Calculated properties

- RhCu₅Al₆(0 1 0) surface in Cmmm, 6.3 Å film: GAM (remark: doubtful) work function Φ 4.50 eV
- VW3 in Fm-3m, (110) surface, 4.4 Å film: r2SCAN work function Φ 4.73 eV
- Ti₄IrAu(1 1 0) surface in P4/mmm, 6.4 Å film: HSE06 work function Φ 4.00 eV
- CuInSn(1 0 0) surface in P4/nmm, 4.5 Å film: N12 work function Φ 3.79 eV
- HfNiP(112̄0) surface in P6₃/mmc, 5.5 Å film: LDA work function Φ 4.60 eV
- Hf₂ZrTaS₈ in C2/m, two-dimensional crystal, 2 layers: r2SCAN+D3(BJ) work function Φ 5.28 eV
- Sc3AgIn2 in P-3m1, (10-10) surface, 12.8 Å film: r2SCAN work function Φ 3.62 eV
- YNbSi(1 0 0) surface in I4/mmm, 7.9 Å film: PBEsol work function Φ 3.58 eV
- BaAg2Al in R-3m, (11-20) surface, 11.4 Å film: r2SCAN work function Φ 3.18 eV
- TiNb₂Mn₃(1 1 0) surface in P4/mmm, 4.2 Å film: PBEsol work function Φ 4.37 eV
- RhPdAs(101̄0) surface in P6̄2m, 16.7 Å film: mBEEF work function Φ 4.67 eV
- In₂SbSe(1 1 0) surface in P4/mmm, 11.9 Å film: BEEF-vdW work function Φ 4.55 eV
- Zr₂Sn₃S₃Se₇ in Cm, two-dimensional crystal, 1 layer: rVV10 (remark: doubtful) work function Φ 6.10 eV
- IrRhZn₄Si₂(112̄0) surface in P6̄m2, 4.0 Å film: r2SCAN work function Φ 4.72 eV
- Mg₅Rh₆Sn(0 1 0) surface in Cmmm, 13.1 Å film: r2SCAN work function Φ 4.29 eV
- NiCuAl₃, slab model of the (112̄0) surface, about 8 Å thick: LDA work function Φ 4.26 eV
- CaFe2Si2 in I4/mmm, (101) surface, 7.2 Å film: r2SCAN work function Φ 4.43 eV
- NbWMo₂C₂(0 0 1) surface in P2₁, 6.1 Å film: HSE06 work function Φ 3.85 eV
- RbO2F2 in C2/m, (100) surface, 6.7 Å film: PBEsol work function Φ 5.92 eV
- SrPt2CuSi2, (10-10) film, about 11 Å thick (on the ordered crystal's own axes): r2SCAN work function Φ 4.54 eV
- Ba₂Sr₇, slab model of the (101̄1) surface, about 10 Å thick ({811} on the underlying cubic axes), with Ca for the outermost Sr: PBEsol work function Φ 2.58 eV
- Au₅Zn₂Ga₂(0 0 1) surface in C2/m, 10.5 Å film: HSE06 work function Φ 4.30 eV
- Sc₂InS(112̄0) surface in R3m, 7.0 Å film: r2SCAN work function Φ 2.96 eV
- Sr₂NiO₃Cl(1 0 0) surface in P4/nmm, 7.6 Å film: LDA work function Φ 4.68 eV
- BaMnFeP2, (100) film, about 8 Å thick, with Co for the outermost Mn: vdW-DF2 work function Φ 3.50 eV
- YScCu₂Ga₂(112̄0) surface in P3̄m1, 8.5 Å film: HSE12 work function Φ 4.10 eV
- Ba₂PtAuAl₄, slab model of the (010) surface, about 8 Å thick (on the ordered crystal's own axes), with Ga for the outermost Al: r2SCAN work function Φ 3.66 eV
- MgYPd4Sn2 in R-3m, (10-10) surface, 6.7 Å film: r2SCAN+SOC work function Φ 3.84 eV
- Ni3Sn in Pmmn, (001) surface, 13.5 Å film: r2SCAN-L work function Φ 4.63 eV
- BaCuSe2, (001) film, about 9 Å thick (on the ordered crystal's own axes), with S for the outermost Se: r2SCAN work function Φ 4.50 eV
- Zr₃Au₃Cu₂(101̄0) surface in P6̄2m, 11.9 Å film: r2SCAN+D3(BJ)-ATM work function Φ 4.41 eV
- Ti₂W₂CN(1 0 0) surface in I4̄m2, 4.2 Å film: optPBE-vdW work function Φ 4.13 eV